With HSE06, we obtain for TlRb2Br3(010) surface (Immm) (film 10.1 angstroms in thickness) a surface energy per unit area of 0.09 J/m².

With PBEsol, we obtain for a neutral Ge-on-Se antisite (3-fold site) in Cr4GeSe8 (F-43m) (periodic cell with 26 atoms) a mean radial shift ⟨Δr⟩ of the defect's first neighbours (negative if inward) of -0.113 Å and a largest displacement of a host atom of 0.145 Å.

Calculations on a neutral Cu interstitial in PtPbAsO6 (P312) (27-atom cell) with WC yield a density of states within about 0.4 eV of the Fermi energy of 0.324 states/eV per atom, a spin polarization near the Fermi level of -11.90 %, a total magnetic moment per cell of 0.588 Bohr magnetons and a highest spin moment of any atom of 0.295 Bohr magnetons.

With MS-B86bl, we obtain for Al6AuDy2Si4 (R-3m) (remark: not the ground state) a magnetic moment per atom of 0.70 μB per atom.

Calculations on NaGa5S9 (P1) (close pair) with DD-PBE0 yield a theoretical largest spacing between adjacent energy levels near the Fermi level of 2.219 eV and a theoretical HOMO-LUMO energy gap ΔEHL of 2.219 eV.

With r2SCAN+rVV10, we obtain for SnTe3(110) surface (P4/mmm) (film 15.7 angstroms in thickness) (remark: doubtful) a density of states within about 0.2 eV of the Fermi energy of 0.347 states/eV per atom.

Calculations on a Ba dopant on a Rb site in AuKRbSb (P2_1/m) (1/8 substitution) with r2SCAN yield a lattice constant a of 6.324 Å, a length of lattice vector b of 6.628 Å, a cell length c of 7.032 Å, an average distance from the impurity site to the 15 nearest atoms of 3.919 Å and a volume change per atom of -1.680 %.

Calculations on a 2D sheet of PtSnTiS6 (Cm) (2 ML) with optB86b-vdW yield an electron affinity (EA) of 5.41 eV.

Calculations on AlNi8(001) surface (I4/mmm) (film 3.5 angstroms in thickness) with HSE06 (remark: doubtful: the cells may be in different spin or electronic states, so their differences needn't come from the stated change) yield an electron work function of 4.28 eV.

As measured, undoped SiO2 (quartz, P3121) has a band gap of 9.0 eV (approximate). Calculations on a Li dopant on a Si site (site 1 of 2) in coesite (SiO2) (C2/c) (1/8 substitution) with HSE06 yield a theoretical largest spacing between adjacent energy levels near the Fermi level of 4.179 eV, a theoretical HOMO-LUMO energy gap ΔEHL of 1.811 eV, a total magnetic moment per cell of 3 Bohr magnetons and a highest spin moment of any atom of 0.728 Bohr magnetons.

With r2SCAN+D3(BJ), we obtain for AuV6Si (Pm-3) a density of states within about 0.4 eV of the Fermi energy of 1.018 states/eV per atom, a spin polarization near the Fermi level of -1.15 % and a highest spin moment of any atom of 0.420 Bohr magnetons.

Calculations on CoZrScSi2(001) surface (C2/m) (film 8.2 angstroms in thickness) with LDA (remark: doubtful: it includes the strain energy of another functional's geometry) yield a surface energy per unit area of 2.39 J/m².

Calculations on Co2Ni (I4/mmm) with PBEsol yield a magnetic moment per atom of 1.29 μB per atom.

Calculations on Si substituting for In in In2S3 (R-3c) (1 in 12) with WC yield a theoretical HOMO-LUMO energy gap ΔEHL of 0.000 eV.

Calculations on a neutral vacancy on the Ti sublattice (site 1 of 3) in Ni6Ti5Mg (C2/m) (24-atom supercell, referenced to the pure elements) with HSE06 (remark: doubtful: it includes the strain energy of another functional's geometry) yield a formation energy E_f of 0.77 eV.

As measured, undoped Hf3N4 (cubic (c-Hf3N4), I-43d) has a band gap of 1.8 eV. Calculations on a neutral interstitial H atom in cubic Hf3N4 (periodic cell with 28 atoms) with optB88-vdW yield a theoretical largest spacing between adjacent energy levels near the Fermi level of 0.955 eV and a theoretical HOMO-LUMO energy gap ΔEHL of 0.000 eV.

With PET-OMat-S (machine-learned potential), we obtain for a neutral vacancy on the Sn sublattice (5-fold site) in Sn4CuAu2 (C2/m) (28-atom supercell, referenced to the pure elements) a formation energy E_f of 0.98 eV.

Calculations on a S dopant on an O site in CdO (Fm-3m) (1/16 substitution) with r2SCAN yield a lattice constant a of 4.757 Å, an average distance from the impurity site to the 6 nearest atoms of 2.525 Å and a volume change per atom of 3.268 %.

Calculations on TiS2I2 (C2/m) with PBEsol+DMFT yield a largest local d moment surviving at long times in the paramagnet of 0.041 Bohr magnetons and a largest instantaneous d-shell magnetic moment of 1.461 Bohr magnetons.

Calculations on Co3Te4 (R-3m) with rVV10 yield a lattice constant a of 3.838 Å and a cell length c of 36.13 Å.

With vdW-DF2, we obtain for IrRuBaGe2 (I-4m2) a theoretical bandgap energy of 0.00 eV.

With LDA (VWN), we obtain for IrMo (P4/mmm) a density of states within about 0.2 eV of the Fermi energy of 0.536 states/eV per atom and a Fermi velocity averaged over the Fermi surface of 7.146 10⁵ m/s.

Calculations on RhIrBaB2(100) surface (I-4m2) (film 5.8 angstroms in thickness) with PBEsol yield a surface energy per unit area of 1.78 J/m².

With HSE06, we obtain for the (100) surface of Cd3Zn2S5 (C2) (8.9 Å film) an electron affinity (EA) of 4.38 eV.